Simulation summary

PET-OMAD-S (machine-learned potential) predicts that TiNbC (P3m1) (remark: without LO-TO splitting) has a maximum zone-center phonon frequency (no LO-TO splitting) of 630 cm^-1.
DFT-PBEsol gives AuGa2 (Fm-3m) (pressurized to 2.5 GPa) (remark: without LO-TO splitting) a maximum zone-center phonon frequency (no LO-TO splitting) of 159 cm^-1.